First-principles data

r2SCAN meta-GGA run on Al6PAs5 (P-4m2), at 2 GPa finished: calculated direct gap Eg,dir = 1.740 eV
r2SCAN meta-GGA run on InAl3Sb2As2 (Cm) finished: average volume per atom = 27.4 Å3/atom
mTASK run on LaHfSbO6 (P312) finished: calculated direct gap Eg,dir = 5.346 eV
DFT-LDA run on Ga2PN (Pmc21) (remark: doubtful: it includes the strain energy of another functional's geometry) finished: formation energy referenced to the P63mc phases of GaN and GaP = 175.9 meV per atom
DFT (PBEsol) run on Au4TeSe5 (I4/m) finished: average volume per atom = 20.7 Å3/atom
DFT-LDA run on MgPbGeO4 (Pmc21) finished: D(E) averaged from about 0.4 eV below to about 0.4 eV above EF = 0.156 states/eV per atom
DFT (PBEsol) run on MgZnLa4N4 (Cmmm) finished: D(E) averaged from about 0.4 eV below to about 0.4 eV above EF = 0.344 states/eV per atom, isotropic shear modulus μ (Hill approximation) = 61.03 GPa, modulus of elasticity (Hill average) = 152.4 GPa, frequency of the highest optical mode at Γ in the computed cell = 490.9 cm⁻¹, Poisson's ratio νH in the Hill approximation = 0.249, polycrystalline longitudinal sound velocity = 5.325 km s⁻¹
r2SCAN meta-GGA run on Ca3Mg3Ge2O2 (Fmm2) finished: formation enthalpy = -1.44 eV/atom
HISS+SOC run on Hf3PtS3Se5 (P3m1), -1% isotropic strain within the (0001) plane finished: calculated electronic band gap = 0.65 eV
r2SCAN meta-GGA run on AuGeTe4 (C2/m), +2.4% isotropic strain within the (010) plane (remark: doubtful) finished: strain energy per atom = 3.871 meV per atom
LAK run on HfZrSbN (P-6m2) finished: average volume per atom = 17.6 Å3/atom
PET-OMat-S (machine-learned potential) run on CaCuRuGe2 (I-4m2) finished: formation enthalpy = -0.38 eV/atom
DFT-LDA run on macedonite (PTO), +2% isotropic strain within the (100) plane finished: calculated electronic band gap = 1.78 eV
r2SCAN meta-GGA run on BaZnAgGe2 (I-4m2) finished: room-temperature resistivity = 24.7 μΩ cm
DFT (PBEsol) run on Ba2CuAgCd2S5 (Cm), +0.75% isotropic strain within the (001) plane finished: strain energy per atom = 0.780 meV per atom, average in-plane stress (σxx + σyy)/2 (tensile > 0) = 0.727 GPa
HSE06 hybrid DFT run on Cd2Zn3SSe4 (R3m) finished: calculated direct gap Eg,dir = 1.824 eV